{"formula": "zincblende AlP", "sg": "F-43m", "case": "(110)-oriented surface, 5.8 Å slab", "xc": "SCAN", "ionization potential (IP) [eV]": 5.78}
{"formula": "trigonal Cd2AsCl", "sg": "P3m1", "case": "(11-20)-oriented surface, 6.7 Å slab", "xc": "GGA-PBE", "ionization potential (IP) [eV]": 5.27}
{"formula": "HfSnS4", "sg": "C2/m", "case": "sheet, 2 layers", "xc": "HSE", "ionization potential (IP) [eV]": 7.18}
{"formula": "monoclinic SnSrS2", "sg": "P21/c", "case": "(010)-oriented surface, 11.7 Å slab", "xc": "HSE06@PBE", "ionization potential (IP) [eV]": 4.24}
{"formula": "rhombohedral ordered In0.5Al0.5P0.5As0.5", "sg": "R3m", "case": "(11-20)-oriented surface, 4.1 Å slab", "xc": "GGA-PBEsol", "ionization potential (IP) [eV]": 5.60}
{"formula": "orthorhombic Ga2AlP3", "sg": "Cmc21", "case": "(100)-oriented surface, 17.5 Å slab", "xc": "PBE0@PBE", "ionization potential (IP) [eV]": 6.21}
{"formula": "AlTaO4", "sg": "C2/m", "case": "(110) surface, 10.9 Å film", "xc": "GGA-PBE", "ionization potential (IP) [eV]": 6.97}
{"formula": "Sb2S3", "case": "sheet", "xc": "HSE06+D3(BJ)", "ionization potential (IP) [eV]": 5.92}
{"formula": "orthorhombic AlGa2Sb3", "sg": "Imm2", "case": "(010)-oriented surface, 19.5 Å slab", "xc": "HSE06@PBE", "ionization potential (IP) [eV]": 4.86}
{"formula": "rhombohedral ordered Ga0.6Al0.4P", "sg": "R3m", "case": "(11-20)-oriented surface, 5.8 Å slab", "xc": "r²SCAN", "ionization potential (IP) [eV]": 5.74}
{"formula": "monoclinic ordered HfS1.5Se0.5", "sg": "Cm", "case": "sheet, 1L nanosheet", "xc": "LDA", "remark": "doubtful", "ionization potential (IP) [eV]": 6.16}
{"formula": "wurtzite InP", "case": "(10-10)-oriented surface, 14.4 Å slab", "xc": "PBE+rVV10L", "ionization potential (IP) [eV]": 5.14, "measured": "InP (phase not stated): ionisation energy = 5.69 eV (photothreshold)"}
{"formula": "trigonal AlGaNP", "sg": "P3m1", "case": "(11-20)-oriented surface, 5.2 Å slab", "xc": "LDA", "ionization potential (IP) [eV]": 5.49}
{"formula": "Hf2ZrSe6", "sg": "C2/m", "case": "sheet, 1 layer", "xc": "HSE06@PBE", "ionization potential (IP) [eV]": 5.91}
{"formula": "trigonal ordered Ga0.75Al0.25N", "sg": "P3m1", "case": "(11-20)-oriented surface, 6.4 Å slab", "xc": "HSE06@PBE", "ionization potential (IP) [eV]": 6.75}
{"formula": "monoclinic Sc2O3", "sg": "C2/m", "case": "(100)-oriented surface, 11.3 Å slab", "xc": "MS2", "ionization potential (IP) [eV]": 6.61}
{"formula": "tetragonal ordered ZnSe0.2Te0.8", "sg": "I-4", "case": "(100)-oriented surface, 9.5 Å slab", "xc": "GGA-PBEsol", "ionization potential (IP) [eV]": 5.25}
{"formula": "ZnMnCl4", "case": "sheet", "xc": "GGA-PBE", "ionization potential (IP) [eV]": 6.37}
{"formula": "cubic GeO2", "sg": "Pa-3", "case": "(001)-oriented surface, 7.1 Å slab", "xc": "LDA", "ionization potential (IP) [eV]": 8.14}
{"formula": "monoclinic PtZrS2Se2", "sg": "Pm", "case": "sheet, 1L nanosheet", "xc": "LDA", "remark": "doubtful", "ionization potential (IP) [eV]": 6.04}
{"formula": "monoclinic Bi3SbTe6", "sg": "Cm", "case": "sheet, 2 layers thick", "xc": "LDA", "ionization potential (IP) [eV]": 5.16}
{"formula": "Mg3ZnO4", "sg": "C2/m", "case": "(010) surface, 6.0 Å film", "xc": "GGA-PBE", "ionization potential (IP) [eV]": 4.84}
{"formula": "orthorhombic ordered CdSe0.5S0.5", "sg": "Pmn21", "case": "(100)-oriented surface, 6.4 Å slab", "xc": "AM05", "ionization potential (IP) [eV]": 5.62}
{"formula": "wurtzite GaSb", "sg": "P63mc", "case": "(10-10)-oriented surface, 3.8 Å slab", "xc": "GGA-PBEsol", "ionization potential (IP) [eV]": 4.99, "measured": "GaSb (F-43m): ionisation energy = 4.8 eV (photoemission threshold)"}
{"formula": "scheelite-type SrMoO4", "sg": "I41/a", "case": "(001) surface, 6.1 Å film", "xc": "GGA-PBE", "ionization potential (IP) [eV]": 7.08}
{"formula": "rhombohedral AlGaO3", "sg": "R-3", "case": "(0001)-oriented surface, 13.4 Å slab", "xc": "HSE06@PBE", "ionization potential (IP) [eV]": 7.89}
{"formula": "monoclinic ordered Hf0.5Ti0.5O2", "sg": "P2/c", "case": "(001)-oriented surface, 10.2 Å slab", "xc": "r²SCAN+D3(BJ)-ATM", "ionization potential (IP) [eV]": 7.10}
{"formula": "orthorhombic In2Sc2YN5", "sg": "Immm", "case": "(010)-oriented surface, 7.0 Å slab", "xc": "GGA-PBE", "ionization potential (IP) [eV]": 3.97}
{"formula": "SbInSeTe2", "case": "sheet", "xc": "optB88-vdW", "remark": "doubtful", "ionization potential (IP) [eV]": 4.88}
{"formula": "orthorhombic ordered MoS1.5Se0.5", "sg": "Pmn21", "case": "sheet, 1L nanosheet", "xc": "HSE06@PBE", "remark": "doubtful", "ionization potential (IP) [eV]": 6.09}
{"formula": "Sc3BiSe2Te4", "case": "sheet", "xc": "GGA-PBEsol", "remark": "doubtful", "ionization potential (IP) [eV]": 5.79}
{"formula": "stishovite (SiO2)", "sg": "P42/mnm", "case": "(100) surface, 12.6 Å film", "xc": "r²SCAN", "ionization potential (IP) [eV]": 9.00, "measured": "SiO2 (amorphous): ionisation energy = 9.4 eV"}